First-principles data

According to BLYP+D3(BJ), LaLiNaKI<sub>6</sub> (space group R3, No. 146) has a volume of 38 Å³ per atom.

According to HSE03, InCuPdRh (space group F-43m, No. 216) has a ν<sub>H</sub> of 0.332.

According to DFT (r2SCAN), arsenic at the aluminum position in gamma-AlTi (space group P4/mmm, No. 123) (dopant: As, 12.5%) has a density of electronic states g(E) within roughly 0.4 eV on either side of the Fermi level of 0.700 states/eV per atom.

At the r²SCAN+D3(BJ) level, a (100)-oriented surface of PtY<sub>5</sub>Se<sub>4</sub> (space group I4/mmm, No. 139) (film thickness 4.0 Å) shows a workfunction of 3.1 eV.

At the vdW-DF3-opt2 level, a neutral nitrogen-site vacancy in Zr<sub>4</sub>BN<sub>3</sub> (space group Pm-3m, No. 221) (periodic cell with 32 atoms) shows a density of electronic states g(E) within roughly 0.4 eV on either side of the Fermi level of 0.306 states/eV per atom.

At the DFT (LDA) level, a neutral Al vacancy (site 1 of 3) in GaAlSb2 (space group Pmm2) (24-atom cell, from the pure elements) (remark: doubtful: it includes the strain energy of another functional's geometry) shows a ΔE<sub>f</sub> of 2.6 eV.

At the hybrid DFT (HSE06) level, gudmundite (FeSbS) shows a mean bond length at the S site for 3-fold coordination of 2.218 Å.

At the CAM-B3LYP level, MgH<sub>4</sub>O<sub>2</sub>At<sub>2</sub> (space group C2/m, No. 12) shows a computed max. energy gap near E<sub>F</sub> of 6.336 eV and a computed ε(lowest unoccupied) − ε(highest occupied) of 6.336 eV.